electron-impact dissociative attachment of PbO2 gas forming PbO and O⁻ by r2SCAN-D4//ωB97X-D3(BJ) (remark: not checked against measurements) -> thermochemical threshold energy at 0 K 0.40 eV
dissociative electron ionisation of an isolated HfCl2(NH2) molecule into HfCl2⁺, neutral NH2 and 2 outgoing electrons by ωB97M-V//ωB97X-D3(BJ) (remark: not checked against measurements) -> thermochemical threshold energy at 0 K 12.08 eV
electron-impact dissociative attachment of O3 gas forming O2 and O⁻, parent molecule: ozone by B2GP-PLYP-D3(BJ)//ωB97X-D3(BJ) (remark: not checked against measurements) -> thermochemical threshold energy at 0 K -1.22 eV
dipolar dissociation (DD) channel e⁻ + SnCl(OH)3 → Cl⁻ + [Sn(OH)3]⁺ + e⁻ (gas phase) by CCSD(T)//ωB97X-D3(BJ) (remark: not checked against measurements) -> thermochemical threshold energy at 0 K 8.29 eV